Computed values

With HSE06@PBE, we obtain for a nanosheet of hafnium selenide HfSe2 (isotropic in-plane strain of -0.8%) an ionization energy of 5.77 eV.

Calculations on intermetallic RuNi2Co3 [P3m1, No. 156] with MACE-MPA-0 (machine-learned potential) yield a minimum optical phonon frequency ω_min at the Γ point (imaginary modes negative) of 71.36 1/cm.

With DFT-r2SCAN, we obtain for VHfCN [R3m, No. 160] an average DOS within approximately ±0.2 eV of the Fermi level of 0.439 states/eV per atom and a mean Fermi speed of 4.087 10⁵ m/s.

With DFT-PBEsol, we obtain for the barium magnesium germanide BaMgGe [F-43m, No. 216] an E_form of -0.36 eV atom⁻¹.